{"formula": "amorphous InGaZnO4 (cooled at 3 K/ps)", "case": "In atom (bonded to 5 O at 2.06 to 2.27 Å), defect-free, quenched sample 6", "xc": "r²SCAN with semicore states", "remark": "such values missed their lab check, which had only other elements; a learned potential made the glass", "¹¹⁵In quadrupole coupling C_Q (eQV_zz/h) [MHz]": -249}
{"formula": "GaN(0001), with three F for every four top Ga atoms, after adsorbing 3.8 HF per nm²", "case": "1.05 nm² cell", "xc": "r²SCAN+rVV10", "remark": "a rebuilt layer, which a real surface needn't reach; the polar slab has an unscreened field", "pre-modification mean Bader charge of surface Ga that becomes bonded to 1 added F [e]": 1.78, "post-modification mean Bader charge of surface Ga bound to 1 added F [e]": 1.84, "average bond length d_avg of unbroken back bonds to F and N (pre-modification, surface Ga that bonds to 1 added F) [angstrom]": 1.965, "average intact back-bond distance to F and N on the modified surface, for surface Ga coordinated by 1 added F [angstrom]": 2.009}
{"formula": "orthorhombic hafnia", "sg": "Pca2₁, no. 29", "case": "C–N complex (C_{O}–N_{O}), charge 0, spin 1/2, on the O site with 4 Hf at a mean 2.18 Å and the O site with 4 Hf at a mean 2.18 Å, about C1 symmetry, nucleus: O with 3 Hf at 2.01 to 2.26 Å, 2.59 Å from the atom with the most spin", "xc": "HSE06 hybrid DFT", "remark": "the electron may be partly the host's own", "oxygen-17 hyperfine interaction tensor eigenvalue closest to zero [MHz]": -6.21, "¹⁷O A-tensor eigenvalue of intermediate magnitude [MHz]": -6.45, "¹⁷O HFC principal value Aii (greatest in magnitude) [MHz]": -19.0, "core spin-polarisation contribution to A_iso(¹⁷O) [MHz]": 2.94}
{"formula": "NH on Ir(100)", "case": "simulation cell of 1.19 nm² in the surface plane", "xc": "rev-vdW-DF2", "E_f per adsorbate at 0.8 nm⁻² (average, referenced to NH₃(g) and H₂(g)) [eV]": -0.28, "E_f per adsorbate at 3.4 nm⁻² (average, referenced to NH₃(g) and H₂(g)) [eV]": -0.25, "E_f per adsorbate at 5.0 nm⁻² (average, referenced to NH₃(g) and H₂(g)) [eV]": -0.06, "E_f per adsorbate at 6.7 nm⁻² (average, referenced to NH₃(g) and H₂(g)) [eV]": 0.04, "E_f per adsorbate at 8.4 nm⁻² (average, referenced to NH₃(g) and H₂(g)) [eV]": 0.09, "E_f per adsorbate at 10.1 nm⁻² (average, referenced to NH₃(g) and H₂(g)) [eV]": 0.14}